According to RPBE//r²SCAN+rVV10, a neutral Sb atom on N's site in GaN (0001) face covered with adsorbed hydrogen (H-covered to 0.75 monolayer, 1.05 nm² periodic surface cell) (remark: r2SCAN+rVV10 missed its lab check; includes a rearrangement of the surface; other bonds change too) has a 6th-to-2nd-layer segregation energy, negative when segregation is favoured of -5.47 eV.